{"compound": "Cu21Ag19", "space_group": "P1", "method": "DFT (r2SCAN)", "net spin moment [μB per atom]": 0.00}
{"compound": "TmNiGe2", "space_group": "Cmcm", "method": "DFT (r2SCAN)", "remark": "4f moments left out", "net spin moment [μB per atom]": 0.00}
{"compound": "Bi2Ge2S5", "space_group": "P-3m1", "method": "HSE06+D3", "net spin moment [μB per atom]": 0.00}
{"compound": "YBCO (Ba2YCu3O7)", "method": "r2SCAN+rVV10", "net spin moment [μB per atom]": 0.00}
{"compound": "LaCdO", "space_group": "P4/nmm", "method": "DFT (r2SCAN)", "net spin moment [μB per atom]": 0.00}
{"compound": "LuVO4 (lutetium orthovanadate)", "space_group": "Cmcm", "method": "DFT (r2SCAN)", "net spin moment [μB per atom]": 0.00}
{"compound": "PdZr7O16", "space_group": "P1", "method": "DFT (r2SCAN)", "net spin moment [μB per atom]": 0.00}
{"compound": "MnFe7", "space_group": "I4/mmm", "method": "DFT (r2SCAN)", "net spin moment [μB per atom]": 2.79}
{"compound": "strontium hexaaluminate (SrAl12O19)", "method": "DFT (r2SCAN)", "net spin moment [μB per atom]": 0.00}
{"compound": "LaMg3Ag2", "space_group": "P6/mmm", "method": "DFT (r2SCAN)", "net spin moment [μB per atom]": 0.00}
{"compound": "TmTe5", "space_group": "Cmcm", "method": "r2SCAN+rVV10", "remark": "4f moments left out", "net spin moment [μB per atom]": 0.00}
{"compound": "Mg4VO5", "space_group": "I4/m", "method": "DFT (r2SCAN)", "net spin moment [μB per atom]": 0.00}
{"compound": "ilmenite AgSbO3", "space_group": "R-3", "method": "optB86b-vdW", "net spin moment [μB per atom]": 0.00}
{"compound": "NaGdTiO4", "space_group": "Pbcm", "method": "r2SCAN+U+rVV10", "net spin moment [μB per atom]": 0.00}
{"compound": "Ag3PSe4", "space_group": "Pmn2_1", "method": "r2SCANh", "net spin moment [μB per atom]": 0.00}
{"compound": "Mg3Zn12SnS16", "space_group": "I-43m", "method": "DFT (r2SCAN)", "net spin moment [μB per atom]": 0.00}
{"compound": "Mg3Pd3Au2", "space_group": "Pbam", "method": "DFT (r2SCAN)", "net spin moment [μB per atom]": 0.00}
{"compound": "NaVO2F2", "space_group": "P2_1", "method": "DFT (r2SCAN)", "net spin moment [μB per atom]": 0.00}
{"compound": "PdSi", "space_group": "P213", "method": "DFT (r2SCAN)", "net spin moment [μB per atom]": 0.00}
{"compound": "In3Al8SbP12", "space_group": "P1", "method": "DFT (r2SCAN)", "net spin moment [μB per atom]": 0.00}
{"compound": "Hf14ZrReO32", "space_group": "P1", "method": "DFT (r2SCAN)", "net spin moment [μB per atom]": 0.06}
{"compound": "YTaRu2", "space_group": "Fm-3m", "method": "DFT (r2SCAN)", "net spin moment [μB per atom]": 0.00}
{"compound": "BaCaAg2", "space_group": "Pmma", "method": "DFT (r2SCAN)", "net spin moment [μB per atom]": 0.00}
{"compound": "Cs12Pb11MgBr24Cl12", "space_group": "C2/m", "method": "HSEsol", "net spin moment [μB per atom]": 0.00}